Calculated properties

Formula; Space group; Case; Functional; Remark; Result
cristobalite-type BAsO4; I-4; -; HSE; -; "ΔE for O2 release 2.71 eV per molecule; first-step weight loss due to O2 release 10.7 %"
rubidium tetratitanate; C2/m, No. 12; -; r²SCAN+U; -; "ΔE for O2 release 9.00 eV per molecule; first-step weight loss due to O2 release 2.4 %"
AlTi2O5; Cmcm, No. 63; -; r²SCAN+U; the crystal is unstable; ΔE for O2 release 6.88 eV per molecule
ilmenite-type zinc tin trioxide; R-3, No. 148; -; HSE; the crystal is unstable; ΔE for O2 release 4.75 eV per molecule
Ag2ZnSiO4; Pc, No. 7; -; HSE; the crystal is unstable; ΔE for O2 release 0.19 eV per molecule
KLaCr2O8; P21/c, No. 14; species: O2; r²SCAN+U; -; "ΔE for O2 release 1.92 eV per molecule; first-step weight loss due to O2 release 8.8 %"
TiSn2O6; P42/mnm; -; HSE; the crystal is unstable; ΔE for O2 release 4.88 eV per molecule
Li2V2Si2O9; Pbcn, No. 60; -; r²SCAN+U; the crystal is unstable; ΔE for O2 release 1.56 eV per molecule
Ca4Ir6O19; I23; -; r²SCAN; the crystal is unstable; ΔE for O2 release -2.02 eV per molecule
natisite-type lithium vanadyl silicate; -; -; r²SCAN+U; -; "ΔE for O2 release 5.52 eV per molecule; first-step weight loss due to O2 release 4.6 %"
Li2NiMnTi2O8; C2/m, No. 12; -; r²SCAN+U; the crystal is unstable; ΔE for O2 release 2.01 eV per molecule
Li4Ni3Sn3Sb2O16; Cm; -; r²SCAN+U; the crystal is unstable; ΔE for O2 release 1.81 eV per molecule